When SnIn2ZnO6 in R3 is calculated with HSE (remark: or more), the smallest HSE06-calculated vertical energy difference between the electron band and the next band near the CB edge is 3 eV.